Within r2SCAN+rVV10, the reaction Si2H6(g) → SiH3* + SiH3* (dissociative adsorption; SiH3 goes to the In atom and SiH3 to the As atom) at two bonded surface atoms (bare In and bare As) on unpassivated clean InAs(110) surface (surface cell area 1.57 nm²) is found to have a QTAIM (Bader) charge of the reacting As atom at the transition state of -0.90 e and a QTAIM (Bader) charge of the reacting In atom at the transition state of 0.86 e.